1. Cu₂HgGeS₂Se₂ in No. 42: PET-MAD-S 1.6+D3(BJ) (machine-learned potential) (remark: without LO-TO splitting) highest Γ-point phonon frequency 329 cm⁻¹